Calculated properties

CuBaTe<sub>2</sub>O<sub>7</sub> (Ama2) by r²SCAN and HSE06 → strongest infrared line 401 cm-1, strongest infrared line's intensity 1056 km/mol, total infrared intensity 7750 km/mol, highest polar longitudinal frequency 787 cm-1
CdHg<sub>4</sub>TeSe<sub>4</sub> (I-4m2), negative charge carriers (e⁻) by r²SCAN + spin-orbit coupling (remark: The undoped crystal's own electrons and holes change the coefficient by 10 μV/K or more up to 10¹⁸ per cm³ at 300 K, up to 10¹⁹ at 600 K and up to 10¹⁹ at 900 K, and the second set's often at heavier doping and lower temperature too. Those values hang on the gap, and on giving electrons and holes the same relaxation time. r2SCAN can close a real gap) → highest power factor over relaxation time (300 K) 1.2 ×10¹⁰ W/(m K² s), highest power factor over relaxation time (600 K) 2.9 ×10¹⁰ W/(m K² s), highest power factor over relaxation time (900 K) 5.0 ×10¹⁰ W/(m K² s)